Calculated properties

| compound | space group | system | theory | remark | result |
|---|---|---|---|---|---|
| BaIr2B2 | I4/mmm | - | RPBE | - | electronic density of states near the Fermi level (within about 0.2 eV) 0.246 states/eV per atom |
| ordered Sn0.5Ge0.25Si0.25 | Pmm2 | +1.5% biaxial strain in the (001) plane | GFN1-xTB (tight binding) | - | E_strained − E_unstrained 2.817 meV/atom; mean in-plane stress σ_∥ (positive = tensile) 1.091 GPa |
| C4Hf3Nb3 | P3m1 | - | MACE-MPA-0 (machine-learned potential) | - | lowest optical-branch frequency at the BZ center (negative for an imaginary mode) -54.42 cm-1 |
| CHfNNb | P3m1 | - | PBE | - | bulk resistivity × MFP, basal plane 38.50 10⁻¹⁶ Ω m²; ρ_0λ along c 16.55 10⁻¹⁶ Ω m² |
| GePtSiV | Pm | +3% biaxial strain in the (001) plane | PET-OMat-S (machine-learned potential) | - | E_strained − E_unstrained 14.68 meV/atom; mean in-plane stress σ_∥ (positive = tensile) 4.826 GPa |
| MoN2Zr | P-3m1 | - | PBEsol | - | unit cell dimension a 2.937 Å; lattice parameter c 5.810 Å; calculated density 8.231 g/cc; nearest-neighbor distance averaged over all atoms 2.207 Å; shortest Zr–neighbor distance in the first coordination shell 2.288 Å; longest Zr bond length in the first coordination shell 2.288 Å |
| ordered Sn0.5Si0.5O2 | Cmmm | +0.75% biaxial strain in the (001) plane | HSE06@PBE | - | calculated minimum direct band gap 3.539 eV |
| C5Ti8 | R-3m | +3% biaxial strain in the (0001) plane | r²SCAN | - | electronic density of states near the Fermi level (within about 0.4 eV) 0.484 states/eV per atom; E_strained − E_unstrained 27.64 meV/atom; mean in-plane stress σ_∥ (positive = tensile) 11.53 GPa |
| La2LuO6Y | P3m1 | -3% biaxial strain in the (0001) plane, other dimensions held | PBE | - | calculated bandgap energy 3.37 eV |
| CSi7 | P-43m | +3.6% shear strain between [110] and [001] | PBEsol | - | electronic density of states near the Fermi level (within about 0.2 eV) 0.074 states/eV per atom; E_strained − E_unstrained 5.932 meV/atom; τ 3.027 GPa |
| LiGaSiO4 | C2/m | at 4 GPa | PBE0@PBE | - | calculated bandgap energy 6.44 eV |
| As3AuIn3P | Amm2 | - | SevenNet-l3i5 (machine-learned potential) | - | K_0 50 GPa |
| ordered Sc0.5In0.5N | R-3m | -0.8% biaxial strain in the (0001) plane | PBEsol | without LO-TO splitting | top zone-centre optical mode 591 cm-1 |
| Rb4SnO4 | P-1 | +3% uniaxial strain along [100] | PBEsol0 | - | calculated minimum direct band gap 4.393 eV |
| As2B4GaN3 | R3m | - | PBEsol | - | atomic volume 10.1 Å³ per atom |
| pyrochlore-type La2O7Zr2 | - | +1.5% uniaxial strain along [001] | RPBE | - | calculated bandgap energy 4.06 eV |